Calculated properties

| formula | system | method | remark | reaction threshold energy from thermochemistry at 0 K [eV] |
|---|---|---|---|---|
| gas-phase DEA pathway of Hf(NH2)4 with Hf(NH2)3⁻ as the ionic fragment and NH2 as the neutral fragment | - | r2SCAN-D4//ωB97X-D3(BJ) | not checked against measurements | 4.26 |
| the gas-phase ion-pair formation e⁻ + Mo(NtBu)(NH2)2 → Mo(NH2)2⁻ + NtBu⁺ (rearranged) + e⁻ | - | ωB97M-V//ωB97X-D3(BJ) | not checked against measurements; the double hybrid and the other functionals disagree; a ground state's spin is unsure | 9.91 |
| gas-phase ion-pair formation e⁻ + BCl3(py) → BCl3⁻ + pyridine⁺ + e⁻ | py: pyridine | B2GP-PLYP-D3(BJ)//ωB97X-D3(BJ) | not checked against measurements | 9.81 |
| gas-phase dissociative ionization e⁻ + iPrNH2 → CH3CH(CH2)NH2 + H⁺ + 2 e⁻ | parent molecule: isopropylamine | B2GP-PLYP-D3(BJ)//ωB97X-D3(BJ) | this method's mean absolute error is over its lab check's limit | 17.81 |
| gas-phase dissociative electron attachment e⁻ + AlCl2(NEtMe) → AlCl2 + NEtMe⁻ | - | PBE0-D3(BJ)//ωB97X-D3(BJ) | not checked against measurements | 3.25 |
| gas-phase dissociative electron attachment e⁻ + Si(OH)(OtBu)3 → Si(OtBu)3 + OH⁻ | - | B2GP-PLYP-D3(BJ)//ωB97X-D3(BJ) | not checked against measurements | 4.11 |
| gas-phase dissociative ionization e⁻ + NiH(dmap) → NiH⁺ + dmap + 2 e⁻ | dmap: 1-dimethylamino-2-propoxo | PBE0-D3(BJ)//ωB97X-D3(BJ) | not checked against measurements | 12.04 |
| gas-phase dissociative electron attachment e⁻ + TiF4(PMe3) → TiF3(PMe3)⁻ + F | - | B2GP-PLYP-D3(BJ)//ωB97X-D3(BJ) | not checked against measurements | 5.21 |
| the gas-phase dissociative electron attachment e⁻ + SiHFClBr → SiHClBr + F⁻ | - | B2GP-PLYP-D3(BJ)//ωB97X-D3(BJ) | not checked against measurements | 3.15 |
| the gas-phase dissociative ionization e⁻ + c-C4H2F4 → C4H2F3 (SMILES F[C]1C=CC1(F)F) + F⁺ + 2 e⁻ | parent molecule: 3,3,4,4-tetrafluorocyclobutene | B2GP-PLYP-D3(BJ)//ωB97X-D3(BJ) | this method's mean absolute error is over its lab check's limit | 22.22 |
| the gas-phase dissociative ionization e⁻ + CuH(vtms) → CuH + SiMe3(vinyl)⁺ + 2 e⁻ | vtms: vinyltrimethylsilane | ωB97M-V//ωB97X-D3(BJ) | not checked against measurements | 10.27 |
| the gas-phase ion-pair formation e⁻ + La(vinyl)Cl2 → LaCl2⁺ + C2H3⁻ + e⁻ | - | CCSD(T)//ωB97X-D3(BJ) | not checked against measurements | 8.71 |
| the gas-phase ion-pair formation e⁻ + Zr(O)H2 → ZrH2⁺ + O⁻ + e⁻ | - | ωB97M-V//ωB97X-D3(BJ) | not checked against measurements; unsure, as CCSD(T) disagrees | 13.25 |
| the gas-phase ion-pair formation e⁻ + CF3 → CF2⁺ + F⁻ + e⁻ | - | r2SCAN-D4//ωB97X-D3(BJ) | not checked against measurements | 11.71 |
| gas-phase dissociative electron attachment e⁻ + SnH2Me → SnHMe + H⁻ | - | CCSD(T)//ωB97X-D3(BJ) | not checked against measurements | 1.26 |
| I⁻ formation from gaseous BH2I by electron-induced ion-pair dissociation, leaving BH2⁺ | - | CCSD(T)//ωB97X-D3(BJ) | not checked against measurements | 8.93 |
| process TiHCl(g) + e⁻ → TiCl(g) + H⁺(g) + 2e⁻ | - | B2GP-PLYP-D3(BJ)//ωB97X-D3(BJ) | not checked against measurements | 16.32 |
| the gas-phase dissociative ionization e⁻ + ZrFCl3 → ZrCl3 + F⁺ + 2 e⁻ | - | ωB97M-V//ωB97X-D3(BJ) | not checked against measurements | 23.91 |
| gas-phase dissociative electron attachment e⁻ + Si(NH2)(OMe)3 → Si(NH2)(OMe)2⁻ + OCH3 | - | PBE0-D3(BJ)//ωB97X-D3(BJ) | not checked against measurements | 3.89 |
| process IrO(OH)(g) + e⁻ → Ir(OH)(g) + O⁺(g) + 2e⁻ | - | B2GP-PLYP-D3(BJ)//ωB97X-D3(BJ) | not checked against measurements; includes a large, rough spin-orbit shift | 19.80 |
| gas-phase electron-impact dissociative ionization e + AlCl3(AsH3) → AlCl3⁺ + AsH3 + 2e | - | CCSD(T)//ωB97X-D3(BJ) | not checked against measurements | 12.14 |
| reaction IrO2(g) + e⁻ → IrO⁺(g) + O(g) + 2e⁻ | - | ωB97M-V//ωB97X-D3(BJ) | not checked against measurements; unsure, as CCSD(T) disagrees; includes a large, rough spin-orbit shift | 14.59 |
| reaction SiHFCl2(g) + e⁻ → SiFCl2⁺(g) + H(g) + 2e⁻ | - | ωB97M-V//ωB97X-D3(BJ) | not checked against measurements | 12.08 |
| electron attachment to an isolated SiF2(OH) molecule with dissociation into neutral SiF2 and the OH⁻ anion | - | CCSD(T)//ωB97X-D3(BJ) | not checked against measurements | 1.62 |